Calculated properties

Q: What does ωB97M-V//ωB97X-D3(BJ) give for gaseous AsH2(NCO) (name: (isocyanato)arsine)?
A: The As 4p character of the added electron's orbital in the geometry-optimised anion is 74 %, the N 2p character of the added electron's orbital in the geometry-optimised anion is 12 %, the O 2p character of the added electron's orbital in the geometry-optimised anion is 5 % and the rms radius of the anion orbital holding the extra electron after geometry relaxation is 2.1 Å.

Q: What does ωB97M-V//ωB97X-D3(BJ) give for gaseous AsH2(SiH3) (name: (silyl)arsine) (remark: the ion is at best metastable)?
A: The As 4p character of the added electron's orbital in the geometry-optimised anion is 37 %, the Si 3p character of the added electron's orbital in the geometry-optimised anion is 36 %, the Si 3s character of the added electron's orbital in the geometry-optimised anion is 13 %, the H 1s character of the added electron's orbital in the geometry-optimised anion is 8 %, the proportion of the added electron's orbital lying outside the occupied shells of the free atoms at the optimized anion geometry is 5 % and the rms radius of the anion orbital holding the extra electron after geometry relaxation is 2.6 Å.

Q: What does ωB97M-V//ωB97X-D3(BJ) give for gaseous As(OEt) (name: ethoxoarsenic)?
A: The As 4p character of the added electron's orbital in the geometry-optimised anion is 94 % and the rms radius of the anion orbital holding the extra electron after geometry relaxation is 1.9 Å.

Q: What does ωB97M-V//ωB97X-D3(BJ) give for gaseous AsMe2 (name: dimethylarsenic)?
A: The As 4p character of the added electron's orbital in the geometry-optimised anion is 92 %, the H 1s character of the added electron's orbital in the geometry-optimised anion is 6 % and the rms radius of the anion orbital holding the extra electron after geometry relaxation is 1.9 Å.

Task: estimate the ωB97M-V//ωB97X-D3(BJ) result for gaseous As(iPr)Cl2 (name: dichloro(isopropyl)arsine).
Answer: As 4p character of the added electron's orbital in the geometry-optimised anion 77 %, Cl 3p character of the added electron's orbital in the geometry-optimised anion 19 % and rms radius of the anion orbital holding the extra electron after geometry relaxation 1.9 Å